Computed values

* amorphous HfO<sub>2</sub> surface bearing 6.7 OH groups per nm², reaction O-[C3H9Si]* + HfI4 → O-HfI3* + [C3H9Si]I at a full inhibitor layer of (dimethylamino)trimethylsilane (bound by SiMe3(NMe2) + H* → SiC3H9* + C2H7N; 2.5 per nm²), less one molecule per cell,, at a gas pressure of 10 Pa, in a 1.19 nm² simulation cell: transition-state theory on optB88-vdW//r2SCAN+rVV10 (remark: not checked against measurements; one patch of a glass that a learned potential made; with estimated vibrations) log10 of the net turnover frequency in s⁻¹ at 150 °C, neglecting competing reactions -2.6, log10 of the net turnover frequency in s⁻¹ at 250 °C, neglecting competing reactions -1.7, log10 of the net turnover frequency in s⁻¹ at 350 °C, neglecting competing reactions -1.7